[LDA] trigonal Al3P2As (space group No. 156): direction-averaged hole mass m_h (harmonic mean) = 0.306 m_0, shear modulus (VRH average) = 44.92 GPa, Hill Young's modulus E_H = 114.5 GPa, elastic stiffness coefficient c11 = 153.6 GPa, elastic stiffness coefficient c12 = 54.96 GPa
[PBE] trigonal Ba3SrNb2O9 (space group No. 164), (0001)-plane biaxial strain: +3%: direction-averaged hole mass m_h (harmonic mean) = 1.776 m_0, average in-plane normal stress (+ tensile, − compressive) = 4.992 GPa
[RPBE] orthorhombic Cs2Pt3S2Se2 (space group No. 42), (001)-plane biaxial strain: +2%: direction-averaged hole mass m_h (harmonic mean) = 0.983 m_0
[PBEsol] Zn4GeSiO8 (space group I-4): direction-averaged hole mass m_h (harmonic mean) = 2.780 m_0
[PBE] Sn3TiS4Se4 (space group P3m1) (remark: doubtful: the gap is so narrow that the bands may be inverted): direction-averaged hole mass m_h (harmonic mean) = 0.189 m_0
[mBJ] rhombohedral KBe2BO3F2 (space group No. 155), ε = +1.6% along [11-20], all other strain components zero: direction-averaged hole mass m_h (harmonic mean) = 4.156 m_0
[rVV10] BiSeBr (space group Pnma) (remark: doubtful): direction-averaged hole mass m_h (harmonic mean) = 0.828 m_0
[PBEsol] trigonal K2PtC2 (space group No. 164), (0001)-plane biaxial strain: -2% (remark: doubtful: the differences between the cells may be largely numerical noise or rounding): direction-averaged hole mass m_h (harmonic mean) = 0.472 m_0
[PW91+U] tetragonal CuAlSiSe4 (space group No. 82): direction-averaged hole mass m_h (harmonic mean) = 0.434 m_0
[rev-vdW-DF2] rhombohedral ordered K0.5Li0.5TaO3 (space group No. 146), (0001)-plane biaxial strain: +1.2%: direction-averaged hole mass m_h (harmonic mean) = 1.567 m_0
[PBE] orthorhombic SnCSi2O8 (space group No. 71): direction-averaged hole mass m_h (harmonic mean) = 1.681 m_0
[r2SCAN] tetragonal Ca4ZnO5 (space group No. 139), +1.6% axial strain in the [001] direction: direction-averaged hole mass m_h (harmonic mean) = 1.076 m_0, E_strained − E_unstrained = 2.073 meV per atom, uniaxial normal stress (compression negative) = 3.054 GPa